- In-Zn-O in the amorphous phase (In:Zn at. ratio 5:1), In atom (bonded to 5 O; 3.62 Å from the defect) at an O vacancy with one H 2.3 Å away (charge -1; as H on metal; the missing O was bonded to 1 In and 2 Zn; the metals nearest to the vacant site are Zn at 1.5 Å, Zn at 1.6 Å, In at 1.8 Å, In at 3.0 Å and In at 3.7 Å): HSE06 on r²SCAN geometries (remark: such values missed their lab check, which had only other elements; a learned potential made the glass; it may ionize in a larger cell; metals trap two of the electrons, and in HSE06 such forms are almost never as stable as charge +1) C_Q(¹¹⁵In) 120 MHz
- tetragonal TiAlN2 (space group I41/amd, no. 141), interstitial Cl, Cl replaces N and the displaced N goes off-lattice (lowest-energy site), neighbours 3 Al/3 Ti/5 N: DFT-r2SCAN ħω_min of the three Cl normal modes (frozen host) 38 meV, intermediate ħω of the three localized Cl modes in a rigid host lattice 42 meV, ħω_max of the three Cl modes (fixed host) 50 meV
- homogeneous gas reaction in which HfCl4 and GeH4 swap ligands to yield HfHCl3 and GeH3Cl: r²SCAN-D4//ωB97X-D3(BJ) (remark: not checked against measurements) 298 K reaction enthalpy 139.6 kJ mol⁻¹
- the reaction ZrCl* + H* → Zr* + HCl* on Al-terminated D023-ZrAl3(110): harmonic transition-state theory on RPBE//rev-vdW-DF2 (remark: a lower minimum lies just before the saddle; no saddle was found on the path) log10 of the forward rate constant in s⁻¹ at 200 °C, per site at unit coverages -13.0, log10 of the forward rate constant in s⁻¹ at 300 °C, per site at unit coverages -8.2, log10 of the forward rate constant in s⁻¹ at 400 °C, per site at unit coverages -4.7
- homogeneous gas reaction in which WBr5 and GeH4 swap ligands to yield WHBr4 and GeH3Br: PBE0-D3(BJ)//ωB97X-D3(BJ) (remark: not checked against measurements; strong spin-orbit coupling is left out) 298 K reaction enthalpy 3.2 kJ mol⁻¹
- wurtzite GaN (space group P63mc), As on N's site next to Li on Ga's site, charge +1, spin 1/2, about C1 symmetry, nucleus: N with 1 Li at 1.89 Å and 3 Ga at 1.90 to 1.93 Å, 2.75 Å from the atom with the most spin: DFT-HSE06 (remark: a lower, rearranged state exists) local p-channel spin population (PAW-sphere projection) 0.116 electrons
- diamond-cubic germanium (space group Fd-3m, no. 227), complex of a substitutional Si atom and interstitial H, at the measured lattice, charge 0, spin 1/2, about C3v symmetry, nucleus: Ge with 4 Ge at 2.44 to 2.45 Å, 7.66 Å from the atom with the most spin, mean of 3 alike: PBEsol on HSE06 geometries (remark: this charge is never the stable one; probably depends on the cell's size) N↑ − N↓ in the atom's Voronoi cell 0.007 electrons
- near-interface Ge vacancy in SiO2/Si0.5Ge0.5(001) (Si0.5Ge0.5 pseudomorphic to Si), z = 9.0 Å into Si0.5Ge0.5, with z = 0 at interface 2, site surrounded by 2 Ge and 2 Si nearest neighbours: DFT-r2SCAN (remark: one site in one model; shallow levels aren't counted; a nearby site is lower; a lower state of another sort isn't counted) thermodynamically stable charge state for E_F at the Si0.5Ge0.5 valence band maximum -1 e, charge state with the lowest formation energy for E_F at the CBM of Si0.5Ge0.5 -2 e
- SiH3CH3 adsorbed on Co/Si-terminated CoSi2(110): detailed balance with unit sticking on optB88-vdW//rev-vdW-DF2 (remark: the same calculation in rev-vdW-DF2 missed its lab check on binding energies; some starts fell apart, so it may be short-lived) base-10 logarithm of the desorption rate constant in s⁻¹ at 200 °C 11.1, base-10 logarithm of the desorption rate constant in s⁻¹ at 300 °C 11.6, base-10 logarithm of the desorption rate constant in s⁻¹ at 400 °C 12.0
- amorphous SiO2 surface with 4.1 fluorine atoms per square nanometer, etch step (*O)3SiF + HF(g) + H2O(g) → (*O)2SiF2 + *OH + H2O(g) (HF breaking the Si-O back bond, with H2O as the proton's relay), cleavage of the 1.64 Å bond of the Si initially coordinated by F at 1.56 Å and O at 1.61, 1.62 and 1.64 Å, cell area 1.45 nm²: transition-state theory on HSE06-D3(BJ)//r²SCAN+rVV10 with a CCSD(T) cluster correction (remark: r2SCAN+rVV10 missed its lab check on barriers; one patch of a glass that a learned potential made; one site of one small amorphous model; the surface is metastable, as it has a lower form) log10 of the elementary-step rate constant in s⁻¹ from the adsorbed state at T = 25 °C -5.1, log10 of the elementary-step rate constant in s⁻¹ from the adsorbed state at T = 250 °C 1.9, log10 of the elementary-step rate constant in s⁻¹ from the adsorbed state at T = 600 °C 5.6
- reaction Ru(CH2CHCHCH2)(PhEt)* → Ru(PhEt)* + CH2CHCHCH2* on Ru(10-15) precovered with 11.8 H per nm², 1.69 nm² cell, PhEt: ethylbenzene: r²SCAN+rVV10//rev-vdW-DF2 (remark: the same calculation in rev-vdW-DF2 missed its lab check on clean surfaces' barriers; an adsorbate's ring lies on the surface, and has nearly left its metal) activation energy (E_a) relative to the adsorbed reactant state 0.45 eV
- TiN(001)/m-HfO2(010)/TiN(001) stack, Hf atom (bonded to 6 O at 2.04 to 2.37 Å and 1 N at 2.63 Å; 2.3 Å from the defect's centre; 2.7 Å into the monoclinic HfO2(010) from the electrode's outer plane) at an O vacancy (2.2 Å into the monoclinic HfO2(010) from the electrode's outer plane) in a stack: PBEsol ΔSCF on r²SCAN geometries (remark: atoms' shifts narrowly missed their lab check; one small model of the interface; the stack has a lower, rebuilt form; without the defect, a final state screened by an electron from the metal, up to 1 eV under the poorly screened one; a final state screened by an electron from the metal, up to 1 eV under the poorly screened one; the frozen core made Hf's shifts 21% too large in test molecules) defect-induced shift in the Hf 4f binding energy of the same atom -0.39 eV, initial-state Hf 4f binding energy shift relative to the same atom in the defect-free structure -0.12 eV, final-state contribution to the Hf 4f core-level shift relative to the same atom without the defect -0.27 eV
- the aqueous cleavage of the Si-O bond of Si(OH)F2-OSiH3 (a cluster model of SiO2) by acid hydrolysis with H3O⁺, 6 further explicit waters, etchant at 1 mol/L, associative path: ωB97M-V/SMD//B3LYP-D4 (remark: this method missed its lab check; probably too high, as the hydronium must stay beside the bond) electronic energy of the entrance-channel complex relative to the separated-reactant asymptote -39.2 kJ mol⁻¹, electronic energy of transition state 1 (silicon–oxygen bond formation) referenced to the infinitely separated reactants -23.7 kJ mol⁻¹, ΔE_el (separated reactants → INT1 adduct) -41.8 kJ mol⁻¹, electronic energy of TS2 (H transfer) relative to the separated reactants -26.1 kJ mol⁻¹, electronic energy of the adduct intermediate IM2 with respect to the separated reactants -39.3 kJ mol⁻¹, electronic energy of the hydrogen-transfer transition state (TS3) referenced to the infinitely separated reactants -13.2 kJ mol⁻¹
- a shorted capacitor of tetragonal (P4mm) BaTiO3 (001) on SrO-ended SrRuO3(001) and under SrO-ended SrVO3(001), 17 cation planes thick, ending in TiO2, cubic perovskite SrRuO3 and cubic perovskite SrVO3 strained to fit the film, abrupt single-domain model, polarized away from the top interface, at the interface that the polarization points toward: r²SCAN+rVV10 (remark: not checked against measurements) interlayer spacing between the last cation layer of the film and the first electrode layer 1.88 angstrom, out-of-plane buckling of the electrode's atomic layer adjacent to the film 0.11 angstrom, net charge of the nearer electrode half by Bader partitioning, normalised to interface area 0.58 e/nm², average Bader charge of the film's outermost O atoms -1.31 e, Δz_max of the film's O beyond its outermost cations -0.08 angstrom
- Nb4 cluster on defective freestanding 1L-MoS2, with 1 of every 16 top-face S atoms missing, adsorbed without reacting with the surface: HSE06+D3(BJ)//r²SCAN+rVV10 (remark: the same calculation in r2SCAN+rVV10 missed its lab check; rests on an intact structure that is metastable against reacting with the surface; the flat form isn't level) E(heaped or upright) − E(flat-lying) 0.88 eV
- Si diffusion along the coincidence interface of Mo(001) with TiN(001), matched at 8:9 surface cells, rotated by 45°, TiN strained by -0.7% and -0.7%: DFT-r2SCAN (remark: this method missed its lab check; an idealized interface) energy of the segregated solute minus that at its most stable site in bulk Mo -1.86 eV
- homogeneous gas reaction in which YCl3 and Zn(C2H5)2 swap ligands to yield Y(C2H5)Cl2 and Zn(C2H5)Cl: ωB97X-D3(BJ) distance between the Y and Cl atoms of the reacting bond in the first reactant 2.43 angstrom, Mayer bond order of the reacting Y-Cl bond in the first reactant 1.02, Hirshfeld partial charge on the Y atom of the first reactant 0.87 e, Zn–C bond length (reacting bond, second reactant) 1.96 angstrom, Zn–C Mayer bond order in the second reactant (reacting bond) 0.97, Hirshfeld charge on Zn in the second reactant 0.48 e
- tetragonal ordered Mg0.5Zn0.5Se (space group P-4m2, no. 115), Sb-for-Mg substitution, chemically ordered alloy: DD-RSH-CAM upper limit of the stable charge-state range 3 e, minimum stable charge state -1 e
- HfZrO4 (space group Pc), La on Hf's site next to N on O's site, polar orthorhombic phase, Hf and Zr in alternate (001) planes, charge 0, on the O site with 2 Hf at 2.12 to 2.24 Å and 2 Zr at 2.15 to 2.26 Å, atom: N with 1 O at 1.52 Å, 1 Hf at 2.14 Å, 2 Zr at 2.14 to 2.40 Å and 1 La at 2.50 Å, part of the defect: PBEsol ΔSCF on r²SCAN geometries (remark: such values missed their lab check) N 1s core-level shift with respect to N_O in the -1 charge state 2.88 eV
- near-interface O vacancy complexed with 2 H atoms at a-SiO2/β-Ga2O3(-201), 1.0 Å from interface 1 on the β-Ga2O3 side: DFT-HSE06 (remark: one site in one model; its depth differs with its charge; this method missed its lab check) a_iso (69Ga, atom with the most spin, q = +1) 1579.4 MHz
- 4H-silicon carbide (space group P63mc, no. 186), complex of a Si-on-C antisite and a vanadium-for-Si substitution, 4H, q = +3, C site (4 × Si at 1.88–1.90 Å): DFT-r2SCAN Bader partial charge q on one carbon atom lying 3.5 Å from the defect center -2.66 e, q_Bader(C) averaged over 2 atoms 3.7 Å from the defect center -2.70 e, Bader partial charge q on one carbon atom lying 3.8 Å from the defect center -2.70 e
- H2(ads) → 2 H(ads) on acac-covered Ir(211) (2.2 ligands nm⁻²), 1.82 nm² cell, acac: acetylacetonate: harmonic transition-state theory on rev-vdW-DF2 (remark: this method missed its lab check on clean surfaces' barriers; it may split as it lands; the saddle is mainly another motion than the bond's breaking) lg(k_fwd/s⁻¹) at 200 °C 9.6, lg(k_fwd/s⁻¹) at 300 °C 9.9, lg(k_fwd/s⁻¹) at 400 °C 10.2
- hexagonal tantalum diboride (space group P6/mmm, no. 191), Ru diffusing by the vacancy mechanism, occupying the Ta lattice site, associated with a missing Ta atom: DFT-r2SCAN (remark: this method missed its lab check; the ideal crystal is unstable in this method) activation energy of diffusion at a fixed vacancy concentration 4.81 eV
- polar orthorhombic (Pca21) HfO2 with uncompensated vacancies on 1.56% of the O sites, (001) film at 0% biaxial strain, Hf32O63 cell, uniform polarization reversal with oxygen crossing the cation planes, through Pbcm: DFT (LDA) (remark: the same calculation in r2SCAN+rVV10 missed its lab check; real films switch at far lower fields) homogeneous-switching coercive field from the path's steepest slope, forward 18.9 MV/cm, E_c,int from the path's maximum slope, backward direction 18.9 MV/cm